r²SCAN gives Fe$_2$In [P$\bar{3}$m1, No. 164] a volume of 14.7 Å³ per atom.
MACE-MPA-0 (machine-learned potential) gives SnPtS$_4$ [P$\bar{4}$m2, No. 115] (uniaxial [001] strain of +2%) a volume of 22.6 Å³ per atom.